Compound & Symmetry & System & Functional & Remark & Result \\
\hline
α-cristobalite SiO2(101) with a single-silanol density of 4.9 nm⁻² & - & loss peak (mostly the O-H stretch of hydrogen-bonded OH bonded to Si) in the infrared difference spectrum (after less before, reacting groups only, field normal to the surface, 20 cm-1 line width) of the step Hf-O-H* + Ti(OMe)4 → Hf-O-Ti(OMe)3* + MeOH (earlier: HfCl4 binds at O-H and loses Cl as HCl, then H2O replaces the grafted group's Cl with OH, releasing HCl (three times)), computational cell 1.6 nm² in area & r2SCAN+rVV10 & not checked against measurements; the product may have lower forms & infrared intensity lost (per cell, as that of one line of the same height) 250 km/mol \\
Ru(0001) with hcp-site O at one-quarter-monolayer coverage in a (2×2) arrangement & - & band of the Ru-C stretch of CH3 bonded to Ru (one mode per cell) at the reacting site after the step InMe3 → InMe2* + Me*, computational cell 1.0 nm² in area & DFT (PBEsol) & such values missed their lab check in r2SCAN+rVV10; another conformer than in r2SCAN+rVV10; the product may have lower forms & harmonic wavenumber 471 cm-1 \\
Si(100)-(2×1), with one H on each dimer atom & - & etch step F2(g) → F (on the site's neighbour Si) + F (on the site's neighbour Si), with the surface's Si-Si and As-Si parted (the first reaction of F2 near the Si-Si back bond of (*Si)2(*SiH)SiH; doped with As; As in place of a subsurface Si, two bonds from the site), 1.18 nm² cell & HSE06-D3(BJ)//r2SCAN+rVV10 & a state is metallic, and so sensitive to the k-mesh; its electronic state is in doubt; its k-points omit Γ, so the gap may be too wide & computed gap of the thin slab with its surface states (before the step) 0.00 eV \\
boron arsenide (BAs) & F-43m, no. 216 & Li_i at the 30° As-core Shockley partial, Burgers vector 1/6⟨112⟩, line along ⟨110⟩, glide plane (111), core structure: glide set, with its core atoms paired along the line, one defect per 13.5 Å of line & DFT (r2SCAN) & this method missed its lab check in Si; the core shifts or is rebuilt, so it depends on the defects' spacing; the clean dislocation would itself be charged; includes the potential of a charged line, which depends on the cell & binding energy to the dislocation (positive if they attract, Fermi level at mid-gap, charge -1 at the core and +1 in the bulk) 1.13 eV \\
AlN(0001) surface with three F atoms per four surface Al atoms & - & Cl atom (bonded to Al of the surface) of reacted SiMe3Cl (split into C3H9Si (on F) and Cl (on Al)), adsorbate coverage of 1.00 per nm² & PBEsol ΔSCF on r2SCAN+rVV10 geometries & not checked against measurements; the slab has an unscreened polarization field; other products may be lower & core-level Cl 2p3/2 binding-energy shift (relative to Cl bonded to Si in gaseous SiMe3Cl) -0.60 eV \\
Si2Cl6/aminated m-HfO2(001) (3.8 μ-NH2 and 3.8 μ-OH per nm²) & - & non-dissociative adsorption, θ = 0.95 nm⁻² & HSE06-D3//r2SCAN+rVV10 & not checked against measurements; the surface is metastable, as it has a lower form & adsorption energy (negative if bound) -1.99 eV \\
amorphous Ga-Zn oxide (Ga:Zn = 2:1) & - & O atom (bonded to 2 Ga and 1 Zn; 3.20 Å from the defect) at an O vacancy holding one H (charge +1; as H on metal; the missing O was bonded to 2 Ga and 1 Zn; nearest metals Zn at 1.9 Å, Ga at 2.0 Å, Ga at 2.5 Å, Ga at 3.1 Å and Ga at 3.2 Å) & DFT (r2SCAN) & such values missed their lab check; a learned potential made the glass; the sign means little, as η is near 1 & quadrupole coupling C_Q of ¹⁷O 5.10 MHz; field-gradient asymmetry η 0.95 \\
amorphous oxide with a metal composition of In:Ga:Zn = 2:3:1 & - & O atom (bonded to 1 In, 1 Ga and 1 Zn at 1.84 to 2.09 Å), non-defective cell, melt-quench realization 7 & DFT (r2SCAN) & such values missed their lab check; a learned potential made the glass & quadrupole coupling C_Q of ¹⁷O 4.44 MHz; field-gradient asymmetry η 0.47 \\
sphalerite-type Al0.75Sc0.25N with As on 8.33% of the anion positions & - & fully relaxed, single Al36Sc12N44As4 SQS & r2SCAN+rVV10 & not checked against measurements & energy relative to the wurtzite phase 112.0 meV per formula unit \\
the gas-phase reaction Mo((CH3)3CN)2(N(CH3)2)2 + SiH3OH → Mo((CH3)3CN)2(N(CH3)2)(OSiH3) + HN(CH3)2 & - & second reactant: a molecular model of a lone silanol, in its smallest model; surface modeled: silica & PBE0-D3(BJ)//ωB97X-D3(BJ) & not checked against measurements & activation enthalpy at 298 K (from separated reactants, singlet path) -18.4 kJ/mol \\
an O vacancy with 2 N in place of 2 O beside it near the interface of monoclinic HfO2(001) on amorphous SiO2 & - & 0.2 Å into the monoclinic HfO2 from interface 1 & TASK & one site in one model; involves a charge at which two N have bonded as N2 or its anion; the defect moves or rebonds away from this site; includes a wider rearrangement of the stack; the same calculation in HSE06 missed its lab check & transition level above valence band of monoclinic HfO2 (+2/0) 1.91 eV \\
amorphous oxide with a metal composition of In:Ga:Zn = 2:1:3 & - & metal with a share of the trapped electrons at an O vacancy holding one H (charge -1; with two electrons trapped on metals) & LAK ΔSCF on r2SCAN geometries & not checked against measurements; a learned potential made the glass; without the cell's charged background, about 0.2 eV higher per unit of positive charge; most sites may ionize in a larger cell; some sites include a lasting rearrangement of the glass; most sites are probably less stable than at charge +1 & core-level Ga 2p binding-energy shift (relative to its element's mean in the defect-free film, mean over 6 sites where that is Ga) -0.66 eV; core-level Ga 2p binding-energy shift (relative to its element's mean in the defect-free film, lowest of 6 sites where that is Ga) -0.99 eV; core-level Ga 2p binding-energy shift (relative to its element's mean in the defect-free film, highest of 6 sites where that is Ga) -0.29 eV \\
initially clean Mo(110) with 1.2 H atoms added per nm² & - & recoil ejection of MoH from the surface, MoH kicked as a unit along the outward surface normal, shared ligands included, 10 Mo-Mo and 2 H-Mo surface bonds, Mo 1.11 Å below the topmost atom, 0.84 nm² supercell, T = 0 K, one 7.852 eV recoil trajectory, fragment taken as the kicked atoms with whatever ligands clung to them, less any lost & r2SCAN molecular dynamics & - & magnetic moment within the departing fragment's atomic spheres (at 143.29 fs) 4.46 μB; magnetic moment within the departing fragment's atomic spheres (at 186.95 fs) 4.53 μB; magnetic moment within the departing fragment's atomic spheres (at 236.82 fs) 4.55 μB \\
intermediate of the gas-phase ligand exchange Ni(dmap)2 + AlH3 → NiH(dmap) + AlH2(dmap) & - & singlet, with both the old and the new bonds, off the path; dmap: 1-dimethylamino-2-propoxide & ωB97M-V//ωB97X-D3(BJ) & not checked against measurements; spin-contaminated & enthalpy at 298 K relative to the separated reactants -164.8 kJ/mol \\
m-zirconium dioxide & - & zirconium-site niobium next to zirconium-site silicon, charge state 0, C1 symmetry & PBEsol at r2SCAN's lattice & - & mean distance from Si to 3 O neighbours (for the defect's Si) 1.675 Å \\
a-InGaZnO4 (low density, 5.24 g/cc) & - & O atom (neighbours Ga at 1.83 Å (which has 2 O), Zn at 1.87 Å (3 O), Zn at 1.98 Å (4 O); 2.76 Å from the defect) at an O vacancy holding one H (charge 0; as H on metal; the missing O was bonded to 2 Ga and 1 Zn; nearest metals Ga at 2.1 Å, Ga at 2.5 Å, Zn at 2.7 Å, Ga at 3.4 Å and In at 3.4 Å) & HSE06 on r2SCAN geometries & not checked against measurements; a learned potential made the glass; this form is never the stable one in HSE06 & isotropic ¹⁷O hyperfine coupling -66.0 MHz; principal ¹⁷O hyperfine value (smallest in size) -48.0 MHz; principal ¹⁷O hyperfine value (middle in size) -49.0 MHz; principal ¹⁷O hyperfine value (largest in size) -102 MHz \\
gaseous RhI(CO)2 & - & name: dicarbonyliodorhodium & G0W0@ωB97X-D3(BJ)//ωB97X-D3(BJ) & not checked against measurements & binding energy of occupied level 1 (counted from the highest, with levels of like energy grouped) 8.9 eV; binding energy of occupied level 2 (counted from the highest, with levels of like energy grouped) 9.1 eV; binding energy of occupied level 3 (counted from the highest, with levels of like energy grouped) 9.3 eV; binding energy of occupied level 4 (counted from the highest, with levels of like energy grouped) 10.5 eV; binding energy of occupied level 5 (counted from the highest, with levels of like energy grouped) 10.6 eV; binding energy of occupied level 6 (counted from the highest, with levels of like energy grouped) 10.8 eV \\
amorphous In-Zn oxide (In:Zn = 1:3) & - & In atom (bonded to 6 O; 3.24 Å from the defect) at an O vacancy (charge +2; the missing O was bonded to 1 In and 3 Zn; nearest metals Zn at 2.3 Å, In at 2.3 Å, Zn at 2.6 Å, Zn at 2.7 Å and Zn at 2.7 Å) & DFT (r2SCAN) & such values missed their lab check, which had only other elements; a learned potential made the glass; the sign means little, as η is near 1 & quadrupole coupling C_Q of ¹¹⁵In 186 MHz; field-gradient asymmetry η 0.92 \\
α-Al2O3 & R-3c & F on O's site next to Zn on Al's site, charge +1, spin 1/2, about C1 symmetry, nucleus: F with 2 Al at 1.89 to 1.96 Å, part of the defect, 2.72 Å from the atom with the most spin & hybrid DFT (HSE06) & in a test radical the isotropic part was over 25% off the all-electron value & principal ¹⁹F hyperfine value (smallest in size) -10.2 MHz; principal ¹⁹F hyperfine value (middle in size) -15.8 MHz; principal ¹⁹F hyperfine value (largest in size) -17.1 MHz; core-polarization part of the isotropic ¹⁹F hyperfine coupling 0.94 MHz \\
monoclinic gallium(III) oxide & - & gallium-site beryllium next to gallium-site titanium, charge +1, spin 1/2, on the Ga site with 4 O at a mean 1.84 Å and the Ga site with 6 O at a mean 2.00 Å, about Cs symmetry, nucleus: O with 1 Be at 1.59 Å and 2 Ga at 1.83 to 1.94 Å, 2.68 Å from the atom with the most spin, mean of 2 alike & hybrid DFT (HSE06) & - & isotropic ¹⁷O hyperfine coupling a -3.16 MHz; axial ¹⁷O hyperfine coupling b (A∥ = a + 2b) -4.43 MHz; quadrupole coupling eQVzz/h of ¹⁷O 5.53 MHz; field-gradient asymmetry η 0.43; net spin on the atom (in its Voronoi cell) 0.023 electrons; net s spin on the atom (in its PAW sphere) 0.001 electrons \\
diniobium nitride (Nb2N) & P-31m, no. 162 & La impurity, Δμ_i ≤ 0 and vacancy E_f ≥ 0 as the only bounds on the rich limits, no limits from other compounds & optB86b-vdW on r2SCAN geometries & the same calculation in r2SCAN missed its lab check & equilibrium activation energy of diffusion by Nb vacancies, from its most stable site (Nb-rich) 5.82 eV; equilibrium activation energy of diffusion by Nb vacancies, from its most stable site (N-rich) 4.25 eV \\
amorphous In-Ga-Zn oxide (In:Ga:Zn = 1:4:1) & - & O atom (bonded to 3 Ga and 1 Zn; 3.15 Å from the defect) at an O vacancy (charge 0; the missing O was bonded to 1 In and 3 Ga; nearest metals Ga at 1.5 Å, Ga at 2.0 Å, Ga at 2.4 Å, In at 2.5 Å and Ga at 3.2 Å) & LAK on r2SCAN geometries & such values missed their lab check; a learned potential made the glass & quadrupole coupling C_Q of ¹⁷O 2.36 MHz \\
[Au(SO4)2]3- (solvent: water) & - & linear, singlet, ligand bound by 2 sulfuryl O; ligand, in any protonation state: sulfate & B3LYP-D4/C-PCM with no outer waters & - & zero-point energy 87.1 kJ/mol; coordination number of Au 2 \\
aluminum arsenide (AlAs) & - & aluminum-site silicon next to arsenic-site tellurium, ground-state configuration in each charge state & DFT (r2SCAN) & the pair may not be bound; not checked against measurements & lowest principal value of the elastic dipole (positive if it expands the crystal) (charge +2, Fermi level at the valence band top) 4.0 eV; middle principal value of the elastic dipole (positive if it expands the crystal) (charge +2, Fermi level at the valence band top) 4.0 eV; highest principal value of the elastic dipole (positive if it expands the crystal) (charge +2, Fermi level at the valence band top) 4.9 eV \\